First-principles data

Calculations on the recoil ejection of SiBr from the surface of bare p(2×2) buckled-dimer (100) surface of silicon modified by adding 3.4 bromine atoms per square nanometer (1.18 nm² cell, 0 K, one simulation of a 17.28 eV kick along the outward normal to the whole SiBr unit, which is anchored by 3 Si-Si bonds and whose Si sits 2.08 Å below the top atom) with r²SCAN molecular dynamics yield a peak restoring force on the SiBr group of 4.52 eV/Å, an outward normal displacement Δz of SiBr at the force maximum of 1.12 Å, a SiBr desorption angle, measured from the normal as it comes clear of 4 °, an E_trans,∥(SiBr) on clearing the surface of 0.05 eV, a ro-vibrational KE of SiBr upon detachment from the surface of 0.27 eV and a slab kinetic energy as SiBr clears the surface of 0.47 eV.